DFT results

| compound | symmetry | case | method | remark | result |
|---|---|---|---|---|---|
| baddeleyite (ZrO2) | - | Ga–C defect pair (Ga(Zr)–C(O)) | hybrid DFT (HSE06) | - | metastable (−/2−) double acceptor level above the valence band 3.46 eV; metastable (−/2−) double acceptor level below the conduction band 1.75 eV; metastable (2−/3−) triple acceptor level above the valence band 3.21 eV; metastable (2−/3−) triple acceptor level below the conduction band 1.99 eV |
| monoclinic HfO2 | #14 | Cu–La defect pair (Cu(i)–La(Hf)) | DFT (r2SCAN) | - | metastable (0/−) acceptor level above the valence band 4.34 eV; metastable (−/2−) double acceptor level above the valence band 3.98 eV |
| HfZrO4 | Pc | W on Hf's site next to interstitial H, an ordered alloy | hybrid DFT (HSE06) | some electrons of W_Hf–H_i(-3) may be the host's own | metastable (3−/4−) transition level above the valence band 5.51 eV; metastable (3−/4−) transition level below the conduction band 0.08 eV |
| β-Ga2O3 | #12 | interstitial Ga | DFT (r2SCAN) | - | metastable (3+/2+) triple donor level above the valence band 2.65 eV; metastable (2+/+) double donor level above the valence band 2.63 eV |